Relaxed structures from a DFT study of these cases:
- an As vacancy with added F near the interface of Al2O3 on Ga-terminated GaAs(001)
- an As vacancy near the interface of Al2O3 on Ga-terminated GaAs(001)

They can include metastable forms and reference structures, such as a clean host or a free molecule. Learned potentials proposed many of the starting structures, and made any amorphous part.

A periodic cell (Al56As48FGa56H2O95, net moment 1 μB), relaxed in r2SCAN:
258
Lattice="11.3358 0 0 0 11.3358 0 -0.0466 0.1965 31.2178" pbc="T T T"
Ga 8.666 8.696 0.163
Ga 2.574 8.82 0.239
Ga 8.165 2.742 0.268
O 1.739 4.09 0.257
Ga 5.791 5.489 0.329
Ga 0.141 11.256 0.317
Ga 5.273 0.47 0.5
Ga 2.863 2.905 0.997
As 9.82 4.286 1.386
As 1.264 7.148 1.475
As 7.065 7.254 1.47
As 4.096 10.059 1.703
As 9.904 10.057 1.731
As 1.343 1.329 1.926
As 6.965 1.466 1.881
As 4.372 4.436 1.973
Ga 8.47 5.747 2.915
Ga 11.219 2.957 3.004
Ga 2.697 5.844 3.05
Ga 5.609 8.597 2.975
Ga 11.29 8.522 3.053
Ga 8.455 0.04 3.181
Ga 2.813 0.028 3.317
Ga 5.683 2.941 3.358
As 9.84 1.557 4.518
As 1.332 4.343 4.457
As 7.132 4.438 4.547
As 9.841 7.129 4.452
As 4.166 7.234 4.468
As 7.006 9.938 4.465
As 1.325 9.925 4.56
As 4.243 1.465 4.669
Ga 11.283 0.098 5.916
Ga 2.755 2.931 5.935
Ga 5.593 5.791 5.9
Ga 11.266 5.752 5.904
Ga 8.416 8.569 5.949
Ga 8.481 2.992 5.974
Ga 2.755 8.572 5.979
Ga 5.731 11.308 6.099
As 4.174 4.376 7.325
As 9.915 9.987 7.316
As 1.334 1.518 7.359
As 7.038 1.625 7.365
As 9.898 4.359 7.388
As 1.345 7.142 7.36
As 7.012 7.126 7.364
As 4.106 10.002 7.393
F 7.005 10.083 7.372
Ga 5.668 8.668 8.748
Ga 8.353 11.33 8.665
Ga 2.731 0.093 8.805
Ga 11.246 2.896 8.816
Ga 5.589 2.98 8.78
Ga 8.427 5.732 8.794
Ga 2.791 5.776 8.79
Ga 11.298 8.602 8.783
As 9.811 1.436 10.17
As 4.198 1.505 10.179
As 1.363 4.334 10.153
As 7.013 4.342 10.243
As 4.201 7.22 10.186
As 9.835 7.195 10.18
As 1.35 10.007 10.254
As 7.046 10.021 10.261
Ga 5.627 0.099 11.632
Ga 8.419 2.845 11.625
Ga 2.752 2.915 11.575
Ga 5.592 5.81 11.627
Ga 11.291 5.77 11.55
Ga 11.258 0.113 11.655
Ga 2.787 8.581 11.683
Ga 8.44 8.601 11.656
As 9.892 4.313 12.92
As 4.144 4.349 12.956
As 1.371 1.535 13.051
As 6.993 1.47 13.119
As 1.324 7.129 13.051
As 6.98 7.248 13.067
As 4.246 10.036 13.059
As 9.88 9.982 13.075
Ga 8.485 5.752 14.256
Ga 2.874 0.166 14.449
Ga 5.483 2.955 14.416
Ga 11.275 2.988 14.443
Ga 2.77 5.701 14.455
Ga 11.31 8.589 14.513
Ga 8.424 11.314 14.516
Ga 5.544 8.613 14.616
As 6.987 4.444 15.587
As 9.87 1.495 15.804
As 9.832 7.043 15.828
As 1.58 9.969 15.789
As 3.998 7.188 15.902
As 4.113 1.65 15.996
As 1.353 4.315 15.963
As 7.081 9.955 16.105
Ga 8.22 2.895 16.897
Ga 0.217 0.195 16.984
Ga 5.615 5.815 17.057
Ga 5.808 0.402 17.235
Ga 0.159 5.981 17.331
Ga 8.205 8.014 17.356
Ga 2.375 2.723 17.615
Ga 2.643 8.585 17.702
O 6.99 1.784 17.891
O 0.901 7.683 17.91
H 5.024 4.746 18.046
O 6.663 7.152 17.96
O 1.285 1.238 18.197
O 11.162 10.409 18.434
O 8.703 3.702 18.458
O 4.314 8.399 18.649
O 4.78 11.238 18.7
Al 11.101 8.703 18.819
O 11.252 5.09 18.932
O 9.427 8.001 18.869
O 2.822 3.889 19.007
O 2.315 9.982 19.226
Al 7.541 2.435 19.507
Al 5.817 7.622 19.549
Al 1.115 11.293 19.566
Al 10.027 3.878 19.682
Al 4.021 9.755 19.797
Al 5.205 0.794 20.12
O 6.387 3.782 20.085
Al 4.385 4.051 20.089
Al 1.383 4.756 20.131
O 4.917 6.062 20.224
O 6.918 0.76 20.322
O 9.132 2.31 20.314
O 1.882 6.605 20.286
O 0.34 3.171 20.351
O 7.34 6.913 20.409
O 6.073 9.312 20.435
Al 8.881 7.687 20.591
O -0.018 8.602 20.595
O 4.35 2.238 20.703
Al 7.235 5.201 20.813
O 10.897 11.285 20.777
O 9.048 4.917 20.864
O 1.857 0.886 21.008
Al 3.465 6.699 21.048
O 8.737 9.368 21.118
O 3.835 8.45 21.169
Al 7.332 10.504 21.205
O 4.28 11.02 21.194
O 3.081 4.659 21.279
Al 9.74 1.131 21.36
Al 0.576 7.078 21.417
Al 10.404 9.806 21.598
Al 0.901 2.214 21.673
O 0.314 5.293 21.659
Al 3.386 1.192 21.837
O 9.891 7.136 22.056
O 8.569 0.245 22.229
Al 5.02 9.28 22.258
Al 9.996 5.261 22.4
O 6.762 5.209 22.53
O 10.773 1.847 22.626
O 2.172 2.74 22.821
O 6.471 10.332 22.844
O 3.546 6.555 22.92
Al 2.981 4.487 23.039
O 1.054 7.684 23.026
O 6.039 7.874 23.035
O 6.677 2.11 23.262
O 9.027 3.853 23.315
Al 5.392 6.187 23.33
O 10.754 9.693 23.329
O 3.989 0.851 23.472
Al 7.235 3.795 23.511
O 4.631 4.373 23.623
O 3.727 9.406 23.614
Al 7.66 0.346 23.759
Al 10.65 7.619 23.835
Al 2.648 7.92 23.807
Al 9.846 2.456 24.01
O 10.64 5.823 24.032
Al 7.141 8.857 24.091
O 1.493 0.69 24.287
Al 5.341 1.62 24.282
Al 0.381 10.671 24.479
Al 3.081 10.894 24.472
Al 1.544 2.572 24.621
O 2.028 4.443 24.564
O 8.249 10.188 24.568
O 8.774 7.807 24.683
O 8.764 1.392 24.843
O 11.163 3.083 24.967
O 1.761 9.688 25.025
O 5.302 6.285 25.083
O 6.423 0.496 25.213
O 6.822 4.212 25.158
Al 5.012 4.454 25.414
Al 10.874 4.803 25.407
O 4.687 2.647 25.526
O 2.325 7.182 25.48
Al 9.48 9.384 25.512
O 11.018 8.17 25.578
O 6.115 8.956 25.625
O 10.607 10.78 25.83
Al 2.246 5.46 26.027
O 3.987 11.393 25.952
Al 1.332 8.461 26.243
O 9.393 5.128 26.333
Al 5.856 7.334 26.347
Al 7.795 1.149 26.424
O 2.035 2.307 26.381
Al 5.651 10.522 26.381
Al 8.964 7.095 26.506
Al 3.71 1.731 26.615
O 3.757 4.861 26.649
Al 7.608 4.567 26.716
O 0.627 5.232 26.746
O 7.341 6.503 26.822
O 7.926 2.78 27.042
O 8.871 8.907 27.1
O 4.614 7.231 27.587
Al 10.544 11.09 27.559
O 6.688 11.49 27.615
O 9.081 0.686 27.805
Al 0.868 2.3 27.78
O 6.05 4.524 27.793
O 2.092 9.014 27.762
O 4.834 9.834 27.857
O 0.707 0.554 28.021
O 10.678 3.16 27.994
O 9.951 6.915 27.997
Al 10.403 5.172 28.105
O 4.357 1.679 28.23
Al 4.507 5.535 28.265
Al 9.018 2.65 28.433
Al 3.749 8.532 28.399
O 11.012 9.695 28.506
O 8.628 4.513 28.747
Al 9.659 8.546 28.769
Al 4.83 11.31 28.784
Al 1.428 10.351 28.921
O 1.865 2.838 29.127
O 3.025 5.389 29.111
Al 7.695 11.453 29.224
Al 6.949 4.854 29.289
O 3.024 11.292 29.298
Al 3.141 1.72 29.546
O 0.099 5.341 29.588
O 5.677 6.023 29.732
O 8.429 9.839 29.71
Al 1.715 4.577 29.799
O 8.289 1.844 29.881
O 3.521 8.478 30.077
O 6.014 11.447 30.09
H 10.792 0.965 30.398
O 9.788 7.723 30.471
O 1.174 10.137 30.703
O 6.901 4.214 30.921
O 3.945 1.973 31.067
Ga 10.861 6.257 31.145

A periodic cell (Al56As48FGa56H2O95, charge +1), relaxed in r2SCAN:
258
Lattice="11.3358 0 0 0 11.3358 0 -0.0466 0.1965 31.2178" pbc="T T T"
Ga 8.681 8.716 0.15
Ga 2.585 8.827 0.225
Ga 8.176 2.757 0.251
O 1.731 4.091 0.261
Ga 5.803 5.519 0.312
Ga 0.149 11.264 0.301
Ga 5.289 0.484 0.48
Ga 2.883 2.915 0.971
As 9.833 4.309 1.367
As 1.272 7.159 1.469
As 7.073 7.294 1.459
As 4.128 10.062 1.684
As 9.915 10.07 1.733
As 1.363 1.338 1.9
As 6.982 1.475 1.872
As 4.382 4.455 1.947
Ga 8.479 5.785 2.865
Ga 11.254 2.986 2.951
Ga 2.709 5.854 3.025
Ga 11.312 8.545 3.04
Ga 5.624 8.614 2.986
Ga 8.475 0.063 3.179
Ga 2.825 0.022 3.267
Ga 5.716 2.979 3.319
As 1.346 4.358 4.439
As 9.856 7.142 4.438
As 9.886 1.586 4.473
As 7.144 4.5 4.504
As 4.181 7.237 4.457
As 7.018 9.973 4.512
As 4.226 1.508 4.612
As 1.376 9.927 4.55
Ga -0.003 0.117 5.841
Ga 2.755 2.951 5.919
Ga 8.529 3.063 5.858
Ga 5.603 5.814 5.883
Ga 11.288 5.77 5.881
Ga 8.437 8.553 5.894
Ga 5.666 0.079 5.975
Ga 2.818 8.59 5.971
As 7.078 1.668 7.218
As 9.94 9.993 7.241
As 1.363 1.501 7.345
As 4.202 4.361 7.314
As 1.365 7.165 7.34
As 9.91 4.372 7.366
As 7.014 7.175 7.374
As 4.231 10.003 7.403
Ga 8.766 0.411 8.392
Ga 5.627 2.949 8.748
Ga 2.729 5.699 8.737
Ga 2.78 0.078 8.778
Ga 11.282 2.912 8.77
Ga 8.436 5.738 8.767
Ga 5.446 8.403 8.803
Ga 11.313 8.612 8.761
F 7.281 10.704 9.091
As 9.873 7.171 10.146
As 4.23 1.483 10.163
As 9.876 1.495 10.225
As 1.359 4.294 10.157
As 7.017 4.339 10.21
As 4.057 7.07 10.247
As 1.376 9.999 10.225
As 6.702 9.634 10.534
Ga 11.296 5.739 11.544
Ga 2.766 2.885 11.561
Ga 8.375 2.859 11.624
Ga 5.581 5.748 11.63
Ga 5.522 0.09 11.725
Ga 8.548 8.511 11.688
Ga 2.729 8.558 11.705
Ga 11.301 11.408 11.651
As 9.873 4.3 12.912
As 1.366 1.53 13.047
As 4.131 4.314 12.966
As 6.985 1.443 13.117
As 1.295 7.097 13.071
As 6.942 7.239 13.056
As 4.17 9.997 13.121
As 9.889 9.981 13.079
Ga 8.467 5.736 14.25
Ga 5.469 2.928 14.424
Ga 11.259 2.98 14.437
Ga 2.824 0.162 14.485
Ga 2.76 5.676 14.459
Ga 11.294 8.568 14.529
Ga 8.413 11.297 14.522
Ga 5.514 8.593 14.651
As 6.97 4.431 15.581
As 9.857 1.485 15.797
As 9.807 7.027 15.825
As 1.546 9.954 15.81
As 3.971 7.16 15.92
As 4.098 1.634 16.004
As 1.336 4.299 15.961
As 7.069 9.939 16.107
Ga 8.213 2.89 16.89
Ga 0.192 0.186 16.993
Ga 5.599 5.796 17.061
Ga 5.801 0.395 17.238
Ga 0.146 5.973 17.328
Ga 8.19 7.995 17.362
Ga 2.357 2.713 17.622
Ga 2.62 8.583 17.721
O 6.985 1.777 17.878
O 0.875 7.679 17.901
H 5.025 4.71 18.037
O 6.644 7.139 17.953
O 1.268 1.228 18.194
O 8.699 3.698 18.446
O 11.141 10.404 18.44
O 4.302 8.4 18.635
O 4.769 11.238 18.696
Al 11.079 8.697 18.822
O 11.243 5.083 18.923
O 9.408 7.991 18.865
O 2.814 3.885 18.997
O 2.304 9.975 19.224
Al 7.531 2.426 19.502
Al 5.802 7.615 19.548
Al 1.101 11.285 19.573
Al 10.02 3.871 19.676
Al 4.018 9.753 19.793
Al 5.194 0.793 20.119
O 6.381 3.776 20.076
Al 4.376 4.049 20.084
Al 1.373 4.755 20.13
O 4.9 6.052 20.205
O 6.908 0.758 20.312
O 9.126 2.303 20.3
O 0.333 3.168 20.344
O 1.87 6.607 20.277
O 7.325 6.905 20.402
O 6.065 9.311 20.419
Al 8.866 7.68 20.594
O 11.303 8.598 20.593
O 4.34 2.237 20.7
Al 7.231 5.192 20.806
O 10.891 11.279 20.779
O 9.042 4.911 20.857
O 1.849 0.884 21.002
Al 3.454 6.693 21.04
O 8.725 9.362 21.115
O 3.837 8.441 21.157
Al 7.323 10.501 21.198
O 4.269 11.017 21.189
O 3.066 4.657 21.27
Al 9.733 1.129 21.355
Al 0.566 7.076 21.414
Al 10.39 9.802 21.6
Al 0.893 2.212 21.668
O 0.306 5.291 21.653
Al 3.375 1.191 21.836
O 9.879 7.13 22.053
O 8.561 0.241 22.22
Al 5.012 9.276 22.255
Al 9.989 5.258 22.397
O 6.756 5.204 22.521
O 10.765 1.848 22.62
O 2.168 2.736 22.815
O 6.463 10.329 22.836
O 3.538 6.551 22.911
Al 2.973 4.484 23.03
O 1.047 7.682 23.021
O 6.035 7.87 23.026
O 6.673 2.106 23.253
O 9.021 3.852 23.311
Al 5.387 6.184 23.321
O 10.745 9.689 23.33
O 3.984 0.846 23.466
Al 7.23 3.791 23.503
O 4.625 4.37 23.61
O 3.719 9.401 23.607
Al 7.656 0.346 23.753
Al 10.644 7.616 23.835
Al 2.642 7.915 23.8
Al 9.842 2.457 24.007
O 10.637 5.82 24.028
Al 7.139 8.855 24.082
O 1.489 0.688 24.281
Al 5.336 1.618 24.272
Al 0.377 10.669 24.475
Al 3.077 10.89 24.467
Al 1.541 2.568 24.616
O 2.026 4.439 24.559
O 8.243 10.188 24.561
O 8.773 7.807 24.679
O 8.758 1.393 24.838
O 11.16 3.081 24.964
O 1.756 9.687 25.023
O 5.295 6.281 25.075
O 6.42 0.497 25.209
O 6.813 4.207 25.15
Al 5.001 4.451 25.4
Al 10.874 4.801 25.402
O 4.679 2.646 25.514
O 2.323 7.181 25.475
Al 9.476 9.386 25.505
O 11.014 8.167 25.579
O 6.112 8.953 25.615
O 10.602 10.782 25.825
O 3.985 11.388 25.947
Al 2.247 5.459 26.019
Al 1.331 8.46 26.24
O 9.393 5.127 26.332
Al 5.853 7.332 26.336
Al 7.791 1.157 26.417
O 2.034 2.305 26.377
Al 5.65 10.52 26.369
Al 8.965 7.095 26.5
Al 3.709 1.728 26.604
O 3.756 4.86 26.65
Al 7.604 4.57 26.7
O 0.629 5.232 26.743
O 7.34 6.501 26.81
O 7.932 2.787 27.04
O 8.87 8.909 27.097
O 4.613 7.228 27.581
Al 10.545 11.093 27.553
O 6.683 11.496 27.611
O 9.079 0.687 27.807
Al 0.873 2.301 27.777
O 6.062 4.525 27.801
O 2.097 9.013 27.759
O 4.843 9.833 27.853
O 0.71 0.556 28.021
O 10.686 3.163 27.993
O 9.95 6.916 27.995
Al 10.413 5.175 28.097
O 4.363 1.682 28.217
Al 4.522 5.533 28.259
Al 9.025 2.662 28.429
Al 3.756 8.534 28.392
O 11.017 9.699 28.501
O 8.649 4.516 28.762
Al 9.665 8.549 28.755
Al 4.851 11.317 28.765
Al 1.435 10.356 28.908
O 1.868 2.835 29.13
O 3.069 5.362 29.148
Al 7.708 11.463 29.21
Al 6.971 4.871 29.285
O 3.038 11.291 29.294
Al 3.152 1.719 29.532
O 0.121 5.354 29.577
O 5.712 6.057 29.723
O 8.44 9.851 29.708
Al 1.727 4.573 29.799
O 8.299 1.855 29.881
O 3.529 8.467 30.073
O 6.028 11.457 30.082
H 10.786 0.974 30.395
O 9.799 7.735 30.467
O 1.182 10.144 30.697
O 6.911 4.235 30.924
O 3.962 1.981 31.053
Ga 10.873 6.272 31.122

A periodic cell (Al56As48FGa56H2O95, charge +1), relaxed in r2SCAN:
258
Lattice="11.3358 0 0 0 11.3358 0 -0.0466 0.1965 31.2178" pbc="T T T"
Ga 8.68 8.687 0.153
Ga 2.611 8.813 0.212
Ga 8.174 2.724 0.251
O 1.735 4.064 0.269
Ga 5.803 5.487 0.315
Ga 0.152 11.242 0.302
Ga 5.28 0.451 0.484
Ga 2.877 2.884 0.987
As 9.839 4.263 1.36
As 1.312 7.127 1.425
As 7.079 7.249 1.478
As 4.118 10.04 1.711
As 9.915 10.043 1.73
As 1.354 1.308 1.918
As 6.984 1.427 1.868
As 4.39 4.423 1.956
Ga 8.488 5.714 2.867
Ga 11.233 2.94 2.976
Ga 2.701 5.819 3.014
Ga 0.042 8.529 2.975
Ga 5.63 8.585 2.987
Ga 8.459 11.347 3.192
Ga 5.714 2.923 3.309
Ga 2.802 11.329 3.301
As 9.974 7.071 4.33
As 1.355 4.313 4.435
As 9.858 1.531 4.497
As 7.175 4.392 4.538
As 4.154 7.227 4.45
As 7.011 9.916 4.542
As 4.23 1.477 4.622
As 1.335 9.904 4.581
Ga 8.617 8.504 5.733
Ga 5.508 5.694 5.794
Ga 11.251 0.067 5.913
Ga 2.745 2.913 5.933
Ga 11.31 5.715 5.883
Ga 5.648 0.052 6.01
Ga 8.49 2.905 5.968
Ga 2.768 8.55 5.992
As 7.357 6.787 6.98
As 1.314 1.498 7.35
As 4.172 4.345 7.338
As 9.831 9.963 7.319
As 7.037 1.521 7.378
As 9.934 4.29 7.356
As 1.329 7.145 7.364
As 4.104 10.064 7.392
F 6.628 8.197 7.983
Ga 2.699 0.13 8.816
Ga 8.434 0.072 8.758
Ga 5.581 2.926 8.78
Ga 11.278 2.884 8.814
Ga 8.522 5.624 8.823
Ga 2.755 5.758 8.765
Ga 11.265 8.6 8.777
Ga 5.271 8.945 9.169
As 4.161 1.526 10.207
As 9.834 1.47 10.216
As 1.345 4.347 10.171
As 6.99 4.329 10.226
As 9.803 7.207 10.177
As 1.327 10.006 10.246
As 4.103 7.168 10.279
As 7.025 10.141 10.307
Ga 2.726 2.937 11.599
Ga 8.388 2.864 11.649
Ga 11.262 5.785 11.56
Ga 8.394 8.612 11.65
Ga 11.258 0.099 11.68
Ga 5.596 0.185 11.7
Ga 5.606 5.798 11.659
Ga 2.71 8.602 11.747
As 9.875 4.321 12.928
As 4.128 4.36 12.972
As 1.355 1.544 13.064
As 1.275 7.131 13.087
As 6.962 7.264 13.078
As 9.848 9.983 13.072
As 4.225 10.052 13.071
As 6.979 1.514 13.171
Ga 8.473 5.765 14.259
Ga 2.853 0.177 14.463
Ga 5.462 2.987 14.455
Ga 11.257 2.995 14.455
Ga 2.752 5.712 14.468
Ga 11.271 8.603 14.537
Ga 8.41 11.322 14.528
Ga 5.515 8.626 14.633
As 6.978 4.471 15.604
As 9.854 1.502 15.812
As 9.812 7.046 15.839
As 1.558 9.978 15.795
As 3.974 7.2 15.915
As 4.098 1.656 16.008
As 1.34 4.319 15.969
As 7.066 9.961 16.11
Ga 8.206 2.907 16.899
Ga 0.203 0.202 16.989
Ga 5.597 5.834 17.065
Ga 5.797 0.409 17.241
Ga 0.149 5.986 17.335
Ga 8.192 8.019 17.366
Ga 2.363 2.724 17.622
Ga 2.626 8.592 17.714
O 6.98 1.79 17.887
O 0.883 7.691 17.907
H 5.01 4.753 18.039
O 6.646 7.167 17.963
O 1.273 1.242 18.198
O 11.149 10.415 18.435
O 8.697 3.707 18.458
O 4.302 8.403 18.649
O 4.77 11.243 18.701
Al 11.087 8.709 18.823
O 11.245 5.092 18.931
O 9.414 8.007 18.87
O 2.819 3.89 19.004
O 2.305 9.983 19.224
Al 7.533 2.434 19.508
Al 5.807 7.626 19.557
Al 1.104 11.294 19.57
Al 10.022 3.878 19.682
Al 4.012 9.758 19.799
Al 5.199 0.795 20.124
O 6.38 3.782 20.082
Al 4.379 4.05 20.091
Al 1.378 4.758 20.132
O 4.91 6.061 20.223
O 6.913 0.76 20.32
O 9.127 2.308 20.309
O 0.335 3.172 20.347
O 1.875 6.608 20.281
O 7.333 6.911 20.408
O 6.067 9.314 20.436
Al 8.874 7.685 20.596
O -0.028 8.603 20.597
O 4.344 2.239 20.707
Al 7.232 5.199 20.81
O 10.893 11.282 20.78
O 9.044 4.915 20.865
O 1.852 0.888 21.005
Al 3.458 6.698 21.045
O 8.729 9.364 21.125
O 3.831 8.449 21.168
Al 7.328 10.504 21.205
O 4.272 11.02 21.196
O 3.071 4.659 21.275
Al 9.737 1.132 21.358
Al 0.571 7.078 21.416
Al 10.395 9.806 21.604
Al 0.896 2.215 21.669
O 0.312 5.293 21.659
Al 3.377 1.194 21.84
O 9.888 7.133 22.058
O 8.568 0.242 22.227
Al 5.016 9.28 22.257
Al 9.994 5.259 22.4
O 6.76 5.205 22.527
O 10.77 1.848 22.623
O 2.171 2.736 22.818
O 6.469 10.331 22.845
O 3.543 6.551 22.917
Al 2.976 4.484 23.033
O 1.052 7.683 23.025
O 6.038 7.871 23.029
O 6.679 2.105 23.258
O 9.026 3.851 23.317
Al 5.391 6.185 23.322
O 10.75 9.687 23.336
O 3.987 0.848 23.472
Al 7.235 3.79 23.504
O 4.628 4.367 23.613
O 3.725 9.402 23.615
Al 7.661 0.344 23.757
Al 10.651 7.615 23.836
Al 2.649 7.915 23.802
Al 9.847 2.454 24.01
O 10.641 5.819 24.034
Al 7.143 8.854 24.082
O 1.493 0.685 24.286
Al 5.341 1.618 24.274
Al 0.381 10.667 24.48
Al 3.08 10.89 24.471
Al 1.546 2.564 24.618
O 2.03 4.436 24.564
O 8.247 10.186 24.57
O 8.778 7.804 24.682
O 8.764 1.391 24.844
O 11.166 3.076 24.968
O 1.76 9.686 25.031
O 5.301 6.276 25.077
O 6.424 0.496 25.214
O 6.816 4.2 25.153
Al 5.005 4.449 25.4
Al 10.882 4.796 25.404
O 4.686 2.644 25.52
O 2.33 7.177 25.478
Al 9.48 9.38 25.507
O 11.018 8.16 25.584
O 6.119 8.947 25.617
O 10.607 10.775 25.831
Al 2.253 5.455 26.02
O 3.99 11.386 25.951
Al 1.335 8.454 26.241
O 9.4 5.115 26.338
Al 5.863 7.325 26.338
Al 7.796 1.15 26.42
O 2.04 2.3 26.381
Al 5.655 10.515 26.364
Al 8.974 7.087 26.5
Al 3.715 1.725 26.609
Al 7.609 4.562 26.7
O 3.761 4.856 26.657
O 0.636 5.225 26.747
O 7.349 6.492 26.812
O 7.937 2.779 27.048
O 8.877 8.9 27.102
O 4.625 7.216 27.586
Al 10.548 11.081 27.558
O 6.684 11.488 27.617
O 9.081 0.673 27.811
Al 0.878 2.289 27.777
O 6.072 4.516 27.807
O 2.101 8.999 27.766
O 4.846 9.825 27.844
O 0.715 0.544 28.023
O 10.692 3.149 27.996
O 9.958 6.904 27.999
Al 10.421 5.161 28.098
O 4.369 1.675 28.223
Al 4.533 5.522 28.265
Al 9.031 2.648 28.434
Al 3.767 8.527 28.386
O 11.02 9.69 28.512
O 8.661 4.501 28.777
Al 9.669 8.535 28.757
Al 4.857 11.306 28.76
Al 1.44 10.345 28.909
O 1.873 2.82 29.134
O 3.09 5.339 29.17
Al 7.709 11.443 29.212
Al 6.981 4.853 29.292
O 3.043 11.277 29.292
Al 3.156 1.704 29.536
O 0.133 5.336 29.578
O 5.728 6.044 29.731
O 8.438 9.828 29.715
Al 1.739 4.553 29.807
O 8.302 1.833 29.883
O 3.568 8.465 30.07
O 6.025 11.435 30.087
H 10.798 0.957 30.397
O 9.8 7.711 30.471
O 1.195 10.127 30.701
O 6.908 4.203 30.927
O 3.953 1.953 31.066
Ga 10.877 6.249 31.119
